{"formula": "Ga substituting for Al at the Σ9 (221)[1-10] symmetric tilt grain boundary in fcc Al", "case": "one Ga atom per 0.48 nm² of boundary, pulled along its normal at 0 K with the lateral lattice held, 80-site bicrystal 5.6 Å across at its narrowest with boundaries 14 Å apart, strain counted from the clean bicrystal's length, tension positive", "xc": "PBEsol", "normal stress at 0% strain [GPa]": 0.6, "normal stress at 3% strain [GPa]": 3.3, "normal stress at 6% strain [GPa]": 5.3, "normal stress at 9% strain [GPa]": 6.8, "normal stress at 12% strain [GPa]": 7.3, "normal stress at 15% strain [GPa]": 7.9}
{"formula": "Σ5 (210)[001] symmetric tilt grain boundary in CsCl-type NiAl", "case": "extension normal to the interface at 0 K, in-plane cell vectors frozen, 88-site bicrystal, minimum width 5.7 Å, interfaces 14 Å apart, 450 eV kinetic energy cutoff, strain relative to the solute-free bicrystal length, tensile stress positive", "xc": "RPBE", "normal stress at 0% strain [GPa]": 0.1, "normal stress at 3% strain [GPa]": 6.1, "normal stress at 6% strain [GPa]": 10.1, "normal stress at 9% strain [GPa]": 13.3, "normal stress at 12% strain [GPa]": 15.7, "normal stress at 13.5% strain [GPa]": 16.4}
{"formula": "interstitial C at the Σ5 (310)[001] symmetric tilt grain boundary in fcc Cu", "case": "one carbon atom for every 0.20 nm² of grain boundary, elongated normal to it at 0 K with transverse dimensions constrained, 40-site bicrystal of least width 3.6 Å, boundaries separated by 12 Å, strain based on the clean bicrystal's length, positive values tensile", "xc": "r2SCAN", "normal stress at 18% strain [GPa]": 15.6, "normal stress at 18.75% strain [GPa]": 15.4, "normal stress at 19.5% strain [GPa]": 12.3}
{"formula": "perfect crystal of fluorite NiSi2", "case": "0 K tensile loading normal to (113), laterally clamped and unsheared, slip excluded by the minimal cell, tension-positive convention", "xc": "r2SCAN", "normal stress at 30% strain [GPa]": 23.5, "normal stress at 33% strain [GPa]": 21.8}
{"formula": "(0001) twin boundary in WC-type TaN", "case": "extension normal to the interface at 0 K, in-plane cell vectors frozen, 16-site bicrystal, minimum width 2.9 Å, interfaces 11 Å apart, 520 eV kinetic energy cutoff, strain relative to the solute-free bicrystal length, tensile stress positive", "xc": "RPBE", "remark": "not fully relaxed", "normal stress at 21% strain [GPa]": 48.4}
{"formula": "Sigma 3 (111)[11̄0] symmetric tilt grain boundary in RuAl of CsCl type", "case": "extension normal to the interface at 0 K, in-plane cell vectors frozen, 28-site bicrystal, minimum width 4.2 Å, interfaces 12 Å apart, 450 eV kinetic energy cutoff, strain relative to the solute-free bicrystal length, tensile stress positive", "xc": "r2SCAN", "normal stress at 0% strain [GPa]": 0.1, "normal stress at 3% strain [GPa]": 9.4, "normal stress at 6% strain [GPa]": 16.6, "normal stress at 9% strain [GPa]": 22.1, "normal stress at 12% strain [GPa]": 26.1, "normal stress at 15% strain [GPa]": 28.3}
{"formula": "perfect crystal of hcp Ru", "case": "0 K tensile loading normal to (202̄1), laterally clamped and unsheared, slip excluded by the minimal cell, tension-positive convention", "xc": "r2SCAN", "normal stress at 0% strain [GPa]": -0.1, "normal stress at 3% strain [GPa]": 16.2, "normal stress at 6% strain [GPa]": 28.4, "normal stress at 9% strain [GPa]": 37.3, "normal stress at 12% strain [GPa]": 43.4, "normal stress at 15% strain [GPa]": 47.3}
{"formula": "perfect crystal of C11b MoSi2", "case": "0 K tensile loading normal to (103), laterally clamped and unsheared, slip excluded by the minimal cell, tension-positive convention", "xc": "r2SCAN", "normal stress at 0% strain [GPa]": 0.0, "normal stress at 3% strain [GPa]": 13.8, "normal stress at 6% strain [GPa]": 24.6, "normal stress at 9% strain [GPa]": 32.6, "normal stress at 12% strain [GPa]": 37.8, "normal stress at 15% strain [GPa]": 40.4}
{"formula": "defect-free single crystal of face-centered cubic Ir", "case": "0 K tensile loading normal to (331), laterally clamped and unsheared, slip excluded by the minimal cell, tension-positive convention", "xc": "PBEsol", "normal stress at 0% strain [GPa]": 0.0, "normal stress at 3% strain [GPa]": 19.4, "normal stress at 6% strain [GPa]": 33.1, "normal stress at 9% strain [GPa]": 42.1, "normal stress at 12% strain [GPa]": 47.1, "normal stress at 15% strain [GPa]": 49.6}
{"formula": "perfect crystal of fluorite CoSi2", "case": "0 K tensile loading normal to (111), laterally clamped and unsheared, slip excluded by the minimal cell, tension-positive convention", "xc": "PBEsol", "remark": "not fully relaxed", "normal stress at 33% strain [GPa]": 18.8}